First-principles data

formula	space group	case	functional	remark	result
surface reaction OCFO_ads → CFO_ads + O_ads on single-crystal Ir(100)	-	-	rev-vdW-DF2	not checked against measurements	reaction energy at infinite separation of the adsorbed species 0.04 eV
NH2-functionalized reconstructed α-cristobalite SiO2(101) after replacing 2.5 NH2 per square nanometre with F	-	1.63 nm² surface cell	rev-vdW-DF2//r2SCAN+rVV10	the surface is metastable, as it has a lower form	change in vacuum level on surface modification, aligned to the potential in the slab interior 1.22 eV
fluorinated α-Al2O3(0001) with 15.3 F/nm²	-	ligand transfer F* + Al(C2H5)3 → C2H5* + AlF(C2H5)2, which hands C2H5 to a top Al atom (originally bonded to 3 O and 3 F), 1.37 nm² surface cell	RPBE//r2SCAN+rVV10	r2SCAN+rVV10 missed its lab check on barriers; a surface atom is also pulled from its site	activation energy Ea, referenced to the adsorbed state 1.85 eV; transition-state energy relative to the separated reactants 2.23 eV; reverse barrier height referenced to the adsorbed products 1.50 eV
a Ga vacancy near the interface of SiO2 on GaN(1-100)	-	3.4 Å into the GaN from interface 2, at a site bonded to 4 N	hybrid DFT (HSE06)	one site in one model; the defect moves or rebonds away from this site; not converged with the cell's size; this method missed its lab check	energy of the +4/+3 transition level relative to the valence-band edge of GaN 0.11 eV; E_CBM(GaN) − ε(+4/+3) 3.10 eV; thermodynamic transition level ε(+4/+3) relative to the valence band maximum of amorphous SiO2 1.38 eV; (+4/+3) charge transition level below the CBM of amorphous SiO2 6.09 eV
wurtzite ZnO with Na on 25% of the cation sites and In on 25% of the cation sites	-	stress-free, one quasi-random Zn24Na12In12O48 cell, single domain	hybrid DFT (HSE06)	not checked against measurements	piezoelectric tensor element e31 -0.38 C/m2; piezoelectric tensor element e15 -0.40 C/m2; e31,f -1.64 C/m2
unpassivated, adsorbate-free Ge(001) surface, 2×1	-	reaction SiH3CH3(g) → SiH3* + CH3* (dissociative adsorption; the two halves go to neighbouring atoms of two dimers in one row) at whichever two nearby dimer atoms give the lowest path (bare Ge and bare Ge), 2.56 nm² surface cell	r2SCAN+rVV10	not checked against measurements	E_ads of the unreacted molecule (negative = bound) -0.52 eV; reaction energy relative to the separated reactants -1.21 eV; E(product, best site found) − E(separated reactants) -1.45 eV
MgAl2O4 spinel	-	Ru_i	hybrid DFT (HSE06)	a lower state may be missing; this method missed its lab check	lowest stable charge state -2 e
4H-SiC	P63mc	Pd on Si's site, 4H polytype, charge -1, spin 3/2, on the hexagonal site of Si, about C3v symmetry, nucleus: Si with 4 C at 1.83 to 1.90 Å, 3.09 Å from the atom with the most spin, mean of 6 alike	r2SCAN on HSE06 geometries	-	net spin within the atom's Voronoi cell 0.022 electrons